First-principles data

monoclinic HfO2 (P21/c), Co on Hf's site, charge +1, spin 1, about C1 symmetry, nucleus: Co with 6 O at 1.83 to 2.06 Å, part of the defect and with the most spin
functional: HSE
remark: not checked against measurements; a lower, rearranged state exists; the ground state is unsure
⁵⁹Co nuclear quadrupole coupling constant: 107 MHz
asymmetry parameter of the electric-field-gradient (EFG) tensor: 0.73

wurtzite ZnO (P6₃mc), Ti_Zn, q = +2, defect density 1×10²⁰ cm⁻³, RTA at 300 K, without phonon-carrier scattering
functional: HSE06 (partly with r2SCAN force constants) + T-matrix and Boltzmann transport
remark: the same calculation in r2SCAN missed its lab check on dopants that give free carriers; the defect's scattering is probably a little low
ν at 50% cumulative κL: 1.8 THz
phonon MFP at 50% thermal conductivity accumulation: 190 nm

dissociative electron attachment to gas-phase IrF₂Cl yielding F⁻ and IrFCl
functional: ωB97M-V//ωB97X-D3(BJ)
remark: not checked against measurements
0 K thermochemical limit for the reaction: -0.08 eV

amorphous carbon hydrogenated to 36 at.% H (model composition C₉₆H₅₄), one Kr atom, energetically preferred site in one glass model, centered 2.65 Å from the nearest atom of the unperturbed network, closest approach Kr–H at 2.71 Å, guest at rest
functional: r2SCAN+rVV10
remark: the glass is a bond-switching model
net atomic charge on Kr (Bader): 0.00 e
maximum displacement d_max of any glass atom: 0.06 Å
deformation energy of the glass: 0.01 eV

regular Si-O bond near the interface of HfO2/SiO2 on Si0.75Ge0.25(001) strained to Si, 0.5 Å into the amorphous SiO2 from interface 1, the upper (001) face of Si0.75Ge0.25 against SiO2, total charge 0, reaction: Si-O + H2 → Si-H + H-O
functional: r2SCAN+rVV10
remark: one path at one site in one model; may include a change elsewhere in the stack; not checked against measurements
ETS − E(site⁰) − E(H₂, gas): 1.93 eV
energy change from the isolated neutral site and gaseous H₂ to the final state: 1.08 eV

Σ5 (210)[001] symmetric tilt grain boundary in bcc Nb
functional: r²SCAN
remark: not checked against measurements
W_sep (work of separation): 3.57 J/m^2

gas-phase dissociation BH2(OEt) → BH(OEt) + H
functional: r2SCAN-D4//ωB97X-D3(BJ)
remark: not checked against measurements
bond dissociation energy at 0 K: 4.21 eV

bare Ru(0001), Si atom (in C6H14NSi; bonded to N, and to 3 Ru of the surface) of reacted SiH3(NiPr2) (split into C6H14NSi (on Ru) and 3 × H (on Ru)), coverage 0.99 per nm²
functional: r2SCAN ΔSCF on r2SCAN+rVV10 geometries
remark: not checked against measurements; other products may be lower
ΔEB(Si 2p3/2) relative to Si bound to 3 H and N in gaseous SiH₃(NiPr₂), after adding the work function Φ of the adsorbate-free surface: -2.24 eV
initial-state part of the Si 2p3/2 shift (relative to Si bonded to 3 H and N in gaseous SiH3(NiPr2), after adding the adsorbate-free surface's work function): 1.23 eV
final-state (screening) part of the Si 2p3/2 shift (relative to Si bonded to 3 H and N in gaseous SiH3(NiPr2), after adding the adsorbate-free surface's work function): -3.47 eV

gas-phase electron-impact dissociative ionization P(CF₃)₃ + e⁻ → CF₃⁺ + P(CF₃)₂ + 2e⁻
functional: r2SCAN-D4//ωB97X-D3(BJ)
remark: not checked against measurements
0 K thermochemical limit for the reaction: 11.84 eV

B1 N1 (F-43m), Nᵢ, spin-1 defect with charge +1, near-D2d geometry
functional: r2SCAN on HSE06 geometries
remark: such values missed their lab check; not corrected for spin contamination
DSS: 8450 MHz
absolute value of the rhombic ZFS parameter E (spin-spin part): 0.00 MHz

zinc- and titanium-codoped wurtzite AlN, with 16.7% and 16.7% of cation sites occupied, respectively, (0001) growth plane, -2% biaxial strain, one quasi-random Al₃₂Zn₈Ti₈N₄₈ simulation cell, free of domain walls
functional: LDA
remark: the same calculation in r2SCAN+rVV10 missed its lab check
piezoelectric charge constant d33,f of a clamped film, perpendicular to the film plane: 3.60 pm/V

RhH(PF₃)₂(ads) → Rh(PF₃)₂(ads) + H(ads) on the Rh(111) surface
functional: r2SCAN+rVV10//rev-vdW-DF2
remark: the same calculation in rev-vdW-DF2 missed its lab check; a bond is so stretched that an adsorbate may be little more than its pieces; a ligand is bound by another atom than usual; the slab's lower magnetic state isn't used
activation energy from the adsorbed reactant: 0.25 eV